Computed values

With r2SCAN+D4, we obtain for AgSbS2 in Pmmm (remark: doubtful: it includes the strain energy of another functional's geometry) an E_form of -0.08 eV/atom. Experimentally, AgSbS2 (phase not stated) has a formation enthalpy of -103 kJ/mol (298 K, EMF).
Calculations on RuCePO in P4/nmm (15 GPa) with MACE-MPA-0 (machine-learned potential) yield an average volume per atom of 14.6 Å³ per atom.
Calculations on CrBr2 in P42/mnm with HSE06 yield a largest atomic spin magnetic moment of 3.813 Bohr magnetons.
With PBE, we obtain for MoTa2Si6 in C222 a density ρ of 8.054 g/cm^3, a mean distance to the closest neighbouring atom of 2.567 Å, a cell length a of 4.734 Å, a b of 8.300 Å, a c-axis length of 6.573 Å and an average of the 10 shortest interatomic distances from the Mo site of 2.681 Å.